Simulation summary

DFT (PBEsol) gives ZnScGaSe3Te (P1) a mean atomic volume of 27 Å³ per atom.
DFT (PBEsol) gives Pt₂MoTa₅ (No. 115) an incompressibility of 249 GPa.
DFT-LDA predicts that Si₃Ge₂Sn (No. 119) (remark: doubtful: the gap is so narrow that the bands may be crossed or inverted) has a theoretical band gap of 0.1 eV.
DFT (r2SCAN) predicts that Al₃BP₃As (No. 25) has a formation energy from the elements of -0.5 eV/atom.